ordered Ga<sub>2.5</sub>Al<sub>1.5</sub>F<sub>11</sub> (P1) by G0W0@r2SCAN -> calculated G₀W₀ quasiparticle band gap 8.25 eV
AlCaLiN<sub>2</sub> (P2<sub>1</sub>/c) by HSE06 -> calculated band gap 4.02 eV
ReAlO<sub>4</sub> (C2/m) by r2SCAN -> enthalpy of formation -2.38 eV per atom
BaLaBiZnO6 (Pc), (011) surface by r2SCAN (remark: may be polar) -> surface energy γ 1.03 J m⁻²
Pd<sub>8</sub>Rh<sub>9</sub>Mn<sub>4</sub>Mg<sub>12</sub>Sr<sub>2</sub> (P-3m1) by r2SCAN+rVV10 -> E<sub>exf</sub> 33.9 meV/Å^2, exfoliation energy without dispersion correction 24.7 meV/Å^2
LiBa4Ni (F-43m) by r2SCAN -> density 3.99 g/cm³, cohesive energy of the solid 2.34 eV per atom, DOS at E<sub>F</sub> 0.54 per eV per atom
PdTeSe (P3m1) by r2SCAN+rVV10 -> shear modulus G 25 GPa, Young's modulus E 67 GPa
AgCd2AlTe4 (I-4) by HSE06+D3 -> calculated smallest direct gap 1.83 eV, calculated band gap with SOC 1.57 eV, density 5.77 g/cm³, energy relative to the most stable decomposition products 5 meV atom⁻¹
Al<sub>3</sub>ZnCu<sub>2</sub>PS<sub>5</sub> (P-4) by r2SCAN -> net magnetic moment μ 0.00 μB/atom
Hf<sub>2</sub>InAsTe<sub>2</sub> (P-3m1) by r2SCAN+rVV10 -> density 8.68 g/cm³, cohesive energy of the solid 4.82 eV per atom, DOS at E<sub>F</sub> 0.295 per eV per atom
VCr<sub>7</sub>Ca<sub>8</sub>O<sub>32</sub> (I222) by r2SCAN+U -> enthalpy of formation -2.46 eV per atom
chromium(III) arsenate (Cmcm) by r2SCAN -> density 4.77 g/cm³, energy relative to the most stable decomposition products 21 meV atom⁻¹, cohesive energy of the solid 4.72 eV per atom